First-principles data

Calculations on the Te + Te system (two neutral atoms in free space) (lowest electronic state found, spin-unrestricted) with scalar-relativistic r²SCAN yield a ⟨S²⟩ at 0.8 Å of 2.01, a ⟨S²⟩ at 0.9 Å of 2.01, a ⟨S²⟩ at 1 Å of 2.02, a ⟨S²⟩ at 1.1 Å of 2.01, a ⟨S²⟩ at 1.2 Å of 2.01 and a ⟨S²⟩ at 1.3 Å of 2.01. With transition-state theory on r²SCAN+rVV10, we obtain for trimethylaluminium adsorbed on a full inhibitor layer of acetic acid (bound by AcOH → C2H3O2* + ½ H2; 6.7 per nm²) on clean copper (111) surface (1.48 nm² cell, gas at 10 Pa) (remark: not checked against measurements; with estimated vibrations) a log10 of the equilibrium site occupancy (fraction of sites) by the intact molecule at 250 °C, neglecting reactions of -8.9. With HSE, we obtain for an O vacancy occupied by a single H atom in amorphous In-Ga-Zn-O (In:Ga:Zn = 2:1:2) (remark: a learned potential made the glass; not checked against measurements) a σ over sites of the H insertion energy per atom, from H₂ gas into the vacancy, empty charge state 0, filled charge state +1, E_F = CBM of 0.25 eV and a σ over sites of the H insertion energy per atom, from H₂ gas into the vacancy, empty charge state +2, filled charge state +1, E_F = CBM of 0.54 eV. With HSE06 on r²SCAN+rVV10 geometries, we obtain for polar Pca2₁ HfO₂ containing Yb on 6.25% of cation sites together with compensating O-site vacancies on 1.56% of O sites (stress-free, one quasi-random Hf30Yb2O63 cell, uniform polarization reversal with oxygen crossing the cation planes, through Pbcm) (remark: 4f levels left out) a theoretical E_g (at the transition state) of 4.70 eV. With r²SCAN on r²SCAN+rVV10 geometries, we obtain for a C atom (bonded to 3 H and C; one of 3 alike) of intact adsorbed GaEt3 on clean (010) face of orthorhombic NiSi (Pnma, shortest axis b) (coverage 0.89 per nm²) (remark: the thin slab distorts; the surface is metastable, as it has a lower form; partly dissociated, with a bond stretched by over 18%; at best metastable, as a reacted form is lower) an initial-state Bader charge of C (no core hole) of 0.04 e, a Bader charge of C with the core hole (hole charge included) of -1.11 e, a Bader electrons gained by the adsorbate upon core-hole creation (overestimates the charge transfer) of 0.48 and a max–min spread in initial-state C 1s chemical shifts among like atoms of 0.39 eV. With r²SCAN+rVV10, we obtain for polar Pca2₁ ZrO₂ containing Sr on 3.12% of cation sites together with compensating O-site vacancies on 1.56% of O sites ((001) film at -1% biaxial strain, one quasi-random Zr31SrO63 cell, single domain, axis 1 the long one and 3 along the polarization as counted from fluorite) (remark: not checked against measurements) a d33,f along the film normal of -3.58 pm/V. With r²SCAN+rVV10, we obtain for a 3-atom Rh cluster on α-cristobalite SiO2(101) with 4.9 single silanols per nm² (unreacted with the surface) (remark: this method missed its lab check; may include a change of the surface itself; rests on an intact structure that is metastable against reacting with the surface; the flat form isn't level) an energy of the heaped or upright form less the flat-lying form of -0.21 eV. Calculations on a C atom (bonded to 2 H, and to 2 Si of the surface) of intact adsorbed CH2 on H/Si(100)-(2×1) (1 ML, one H per dimer atom) (coverage 0.85 per nm²) with r²SCAN ΔSCF on r²SCAN+rVV10 geometries (remark: at best metastable, as a reacted form is lower; a bond of the surface opens) yield a BE(C 1s) relative to E_vac of the surface prior to adsorption (single-line experimental calibration) of 287.47 eV. With r²SCAN on HSE06 geometries, we obtain for an interstitial Fe atom in monoclinic hafnium(IV) oxide in P2₁/c, No. 14 (charge +3, spin 3/2, about Ci symmetry, nucleus: Fe with 4 O at 1.81 to 1.85 Å and 2 Hf at 2.58 to 2.59 Å, part of the defect and with the most spin) (remark: transition-metal guests' couplings missed their lab check; the orbital term is left out, and may be large) an isotropic component of the ⁵⁷Fe A tensor of 3.67 MHz and a ⁵⁷Fe dipolar hyperfine parameter A_dip (A∥ = A_iso + 2A_dip) of -4.60 MHz. Calculations on SiFI₃(a) → SiI₃(a) + F(a) on the Si-terminated (111) face of NiSi₂ with harmonic transition-state theory on RPBE//rev-vdW-DF2 (remark: the path may rise further; only an estimate, as no saddle converged; the reactant is unbound in this method, so this means little) yield a base-10 logarithm of the forward reaction rate constant in s⁻¹ at 200 °C of 7.9, a base-10 logarithm of the forward reaction rate constant in s⁻¹ at 300 °C of 8.7 and a base-10 logarithm of the forward reaction rate constant in s⁻¹ at 400 °C of 9.3. With r²SCAN-D4//PBE0-D3(BJ), we obtain for the gas-phase reaction NiBr → Ni + Br (remark: a ground state's spin is unsure) a BDE at 298 K of 323.4 kJ mol⁻¹. With r²SCAN+rVV10, we obtain for the reaction Si2H6(g) → Si2H5* + H* (dissociative adsorption) at two bonded surface atoms (bare Ge and bare Ge) on otherwise H-passivated Ge(110) surface (1.36 nm² cell) (remark: not checked against measurements) an adsorption energy before reaction (negative if bound) of -0.44 eV and a reaction energy from separated reactants to product of -1.69 eV. Calculations on the reaction Si-H + HF → Si-F + H2 of one molecule with one Si-H bond in hydrogenated amorphous silicon nitride (SiN:H) with 20% H (modelled as Si44N62H26) (at one 1.48 Å bond picked for a low transition state, with the attacked Si bonded to H at 1.48, N at 1.71, N at 1.76 and N at 1.79 Å, and the leaving H to 1 Si) with r²SCAN on r²SCAN+rVV10 geometries (remark: barely checked against measurements; the glass is a bond-switching model; other bonds change too; probably about 0.2 eV too low, to judge by coupled cluster on molecules; the highest of 2 saddles; a higher saddle may lie on the way) yield a TS energy (relative to the isolated molecule and bare glass) of 1.01 eV and a reaction barrier measured from the molecule's most stable state beside the bond of 1.79 eV. With r²SCAN+rVV10, we obtain for the etch step (*Ge)2(*SiH)GeH + HCl(g) → (*Ge)(*SiH)GeHCl + *GeH (HCl breaking the Ge-Ge back bond) on H-terminated Si₀.₅Ge₀.₅(100)-(2×1) surface with one H per dimer atom (1.22 nm² cell) (remark: not checked against measurements; one random arrangement of the alloy) an adsorption energy before reaction (negative if bound) of -0.20 eV and a reaction energy relative to the separated reactants of 0.09 eV. With r²SCAN-D4//ωB97X-D3(BJ), we obtain for gaseous CoMe2 (name: dimethylcobalt) (remark: not checked against measurements; not a one-electron transition, so may not be a spectrum's first strong band) a vertical ionization potential of 8.40 eV. With HSE06 ΔSCF on r²SCAN+rVV10 geometries, we obtain for a C atom (bonded to 3 H and C; 0.9 Å above the adsorbate-free surface's top heavy atom) of intact adsorbed Si(OEt)4 on bare amorphous InGaZnO4 (coverage 0.86 per nm²) (remark: its lab check passed, but had no case like this; one small patch, and a learned potential made the glass; at best metastable, as a reacted form is lower) a BE(C 1s) relative to E_vac of the surface prior to adsorption (single-line experimental calibration) of 290.87 eV. With ωB97M-V//ωB97X-D3(BJ), we obtain for the F⁻ + SiHClBr dissociation channel of isolated SiHFClBr⁻ (remark: not checked against measurements) a fragmentation energy at 0 K of 3.72 eV. With r²SCAN+rVV10, we obtain for the band of the antisymmetric N-H stretch of weakly hydrogen-bonded NH2 bonded to Al (3 modes per cell) at the reacting site before the step N-H* + Hf(NEtMe)4 → N-Hf(NEtMe)3* + HNEtMe on AlN(101̄0) fully covered with Al–NH₂ and N–H groups (one adsorbate per top-layer Al or N) (0.9 nm² cell) (remark: rough for a hydrogen-bonded group) an anharmonic vibrational frequency in the Morse approximation of 3395 cm⁻¹. With rev-vdW-DF2//r²SCAN+rVV10, we obtain for the reaction Mo(CO)6 → Mo(CO)5* + CO* at a full inhibitor layer of hexafluoroacetylacetone (enol) (bound by Hhfac → C5HO2F6* + ½ H2; 2.6 per nm²) on clean molybdenum (110) surface (1.54 nm² cell) (remark: not checked against measurements; the inhibitors move aside, over an unknown barrier) an energy of the adsorbed products relative to the separated reactants of 1.65 eV. With r²SCAN+rVV10//rev-vdW-DF2, we obtain for the reaction CpH* → (Cp)* + H* on Si-terminated tetragonal MoSi2(112) (remark: the same calculation in rev-vdW-DF2 missed its lab check) an activation barrier relative to the adsorbed reactant of 1.25 eV and a transition-state level on the energy profile, with the gas-phase reactant as zero of -0.72 eV. With r²SCAN, we obtain for w-Al₀.₆₇Sc₀.₃₃N with Zn at 6.25% of the metal sites and charge-balancing vacancies at 2.08% of the N sites (stress-free, one quasi-random Al29Sc16Zn3N47 cell) an ε_⊥(0) relative to c at fixed strain of 9.69 and a c-axis static dielectric constant, strain-clamped of 13.27. With DLPNO-CCSD(T)/CBS//B3LYP-D4 plus ωB97M-V/SMD solvation, we obtain for the aqueous cleavage of the Si-P bond of SiH2(OH)-PH2 (a cluster model of phosphorus-doped silicon) by HF2⁻ (3 further explicit waters, etchant at 1 mol/L, associative path) (remark: this method missed its lab check; the change with temperature is unreliable; rough, as its top isn't a saddle) a common logarithm of the transition-state theory (TST) rate per bond per second in 1 molar etchant at 80 °C of 3.6. With PBE0-D3(BJ), we obtain for gaseous GeMe3(NC4H8) (NC4H8: pyrrolidino) a dipole moment of the molecule, μ of 0.53 D, an energy of the highest occupied molecular orbital of -5.91 eV, a theoretical HOMO–LUMO gap of 5.63 eV, a ZPVE of 601.1 kJ mol⁻¹, a standard molar entropy at 298 K of 470 J/(mol K) and a harmonic IR peak position of the most intense band of 2916 cm⁻¹. Calculations on a C atom (bonded to H, 2 C and Ru, and to 2 Ru of the surface) of intact adsorbed (benzene)(1,3-cyclohexadiene)ruthenium on bare Ru(0001) (coverage 0.99 per nm²) with r²SCAN+rVV10 (remark: partly dissociated, with a bond stretched by over 18%; at best metastable, as a reacted form is lower) yield a bond distance R(C–H) of 1.21 Å, a bond length d(C-C) of 1.47 Å, a bond distance R(C–Ru) of 2.39 Å, a closest C–Ru contact distance to the surface of 2.25 Å, a max. C-Ru bond length (adsorbate-substrate) of 2.41 Å and a vertical offset Δz from the highest non-H atom of the pre-adsorption surface of 1.9 Å. Calculations on an atomic Ti adlayer on Si-terminated C49-TiSi₂(021) (a < c < b) (1.36 nm² cell) with RPBE//rev-vdW-DF2 (remark: not checked against measurements; lies above a mixture of thinner and denser layers in rev-vdW-DF2; may include the slab's own magnetism) yield a mean energy of formation per adsorbate from Ti(s) at 8.8 per nm² of -0.08 eV. With ωB97M-V//ωB97X-D3(BJ), we obtain for gaseous Os(OH)4 (name: tetrahydroxoosmium) (remark: not checked against measurements) a VDE (anion) of 2.90 eV. Calculations on the gas-phase dissociative ionization e⁻ + HNiPr2 → NHiPr + iPr⁺ + 2 e⁻ (parent molecule: diisopropylamine) with CCSD(T)//ωB97X-D3(BJ) yield a thermodynamic threshold (T = 0 K) of 10.88 eV. With HSE, we obtain for a Si dangling bond (backed by two C and one N) with added H near the interface of nitrided SiO2 on 4H-SiC(11-20) (0.7 Å into the 4H-SiC from interface 1) (remark: one site in one model; a lower structure may be missing; this method missed its lab check) a dissociation energy for release of a free H atom, defect charge q = 0 in both initial and final states of 3.94 eV, a H binding energy E_b (vs. free atom, positive = bound, E_F at the 4H-SiC VBM) of 2.55 eV, a hydrogen binding energy referenced to the isolated atom (Fermi energy at the center of the 4H-SiC bandgap, positive if favorable) of 3.94 eV and an energy gain on capture of a neutral H atom from vacuum (Fermi level at the 4H-SiC conduction-band minimum, positive if exothermic) of 3.57 eV. With scalar-relativistic ωB97M-V, we obtain for the beryllium–rubidium neutral-atom pair in isolation (lowest electronic state found, relative to the separate atoms) (remark: not checked against measurements) a V(r = 2.4 Å) of 1.123 eV, a V(r = 2.6 Å) of 0.716 eV, a V(r = 2.8 Å) of 0.338 eV and a V(r = 3 Å) of 0.115 eV. Calculations on gaseous Si(nPr)(OMe) (name: methoxo(propyl)silicon) with ωB97M-V//ωB97X-D3(BJ) yield a Si 3p character of the orbital vacated on vertical ionization of 41 %, a Si 3s character of the orbital vacated on vertical ionization of 22 %, a C 2p character of the orbital vacated on vertical ionization of 19 %, an O 2p character of the orbital vacated on vertical ionization of 8 %, a H 1s character of the orbital vacated on vertical ionization of 4 % and a r_rms (ionized orbital, vertical ionization) of 1.8 Å. Calculations on the Cr + Cr system (two neutral atoms in free space) (lowest electronic state found, relative to the separate atoms) with scalar-relativistic LDA (remark: not checked against measurements) yield a V(r = 1.8 Å) of -2.828 eV. With r²SCAN ΔSCF on r²SCAN+rVV10 geometries, we obtain for an F atom (bonded to Hf; accepting an H bond from O; one of 3 alike) of intact adsorbed HfF4 on hydroxylated alpha-phase Al₂O₃ (0001) with 15.3 × 10¹⁴ bridging OH groups per cm² (coverage 0.73 per nm²) (remark: its lab check passed, but had no case like this) a BE(F 1s) relative to E_vac of the surface prior to adsorption (single-line experimental calibration) of 688.23 eV.